DFT results

Task: estimate the revPBE+U result for the (010) surface of TiCrO4 in Cmmm (13.0 Å film) (remark: doubtful: it includes the strain energy of another functional's geometry).
Answer: surface formation energy 0.43 J/m2

Q: What does PBE give for a (11-20)-oriented surface of IGZO in R3m (film 6.7 angstroms in thickness)?
A: The surface formation energy is 0.93 J/m2.

Q: What does r²SCAN give for a (010)-oriented surface of ordered Ge<sub>0.5</sub>Si<sub>0.5</sub>O<sub>2</sub> in Cmmm (film 9.2 angstroms in thickness)?
A: The surface formation energy is 1.36 J/m2.

Task: estimate the PBE result for the (110) surface of zinc-blende InSb in F-43m (7.0 Å film).
Answer: surface formation energy 0.38 J/m2

Q: What does PBE give for a (100)-oriented surface of Ga<sub>3</sub>PtY in I-4m2 (film 6.1 angstroms in thickness) (remark: doubtful: it includes the strain energy of another functional's geometry)?
A: The surface formation energy is 1.04 J/m2.

Q: What does PBE give for a (100)-oriented surface of Al<sub>3</sub>As<sub>2</sub>Ga<sub>2</sub>P<sub>3</sub> in Imm2 (film 4.0 angstroms in thickness)?
A: The surface formation energy is 0.59 J/m2.

Task: estimate the PBEsol result for the (100) surface of ZrCuSiAs in P4/nmm (7.3 Å film).
Answer: surface formation energy 1.81 J/m2

Q: What does PBEsol give for a (100)-oriented surface of ordered GaP<sub>0.4</sub>As<sub>0.6</sub> in Imm2 (film 5.9 angstroms in thickness)?
A: The surface formation energy is 0.81 J/m2.

Q: What does MACE-MPA-0 (machine-learned potential) give for a (11-20)-oriented surface of C<sub>2</sub>TaTi in R-3m (film 7.7 angstroms in thickness)?
A: The surface formation energy is 3.10 J/m2.

Task: estimate the LDA result for a (10-10)-oriented surface of titanium monoxide in P-62m (film 15.6 angstroms in thickness).
Answer: surface formation energy 2.37 J/m2

Q: What does SevenNet-0+D3(BJ) (machine-learned potential) give for a (010)-oriented surface of ordered Sn<sub>0.5</sub>Ge<sub>0.5</sub>O<sub>2</sub> in P2<sub>1</sub>/c (film 9.3 angstroms in thickness)?
A: The surface formation energy is 1.22 J/m2.

Task: estimate the PBE result for the (11-20) surface of In3TeSeS in P3m1 (6.2 Å film) (remark: doubtful: it includes the strain energy of another functional's geometry).
Answer: surface formation energy 0.18 J/m2

Task: estimate the LDA result for a (100)-oriented surface of Ge<sub>2</sub>IrPt in Pmn2<sub>1</sub> (film 5.5 angstroms in thickness).
Answer: surface formation energy 1.86 J/m2

Task: estimate the PBE result for a (11-20)-oriented surface of C<sub>4</sub>MoSi<sub>3</sub> in P3m1 (film 7.8 angstroms in thickness).
Answer: surface formation energy 2.25 J/m2

Q: What does PET-OMat-S (machine-learned potential) give for a (100)-oriented surface of CoCu<sub>2</sub> in I4/mmm (film 3.7 angstroms in thickness)?
A: The surface formation energy is 1.92 J/m2.

Task: estimate the PBE result for a (010)-oriented surface of ordered W<sub>0.5</sub>Mo<sub>0.5</sub> in Cmmm (film 11.1 angstroms in thickness) (remark: doubtful: it includes the strain energy of another functional's geometry).
Answer: surface formation energy 3.01 J/m2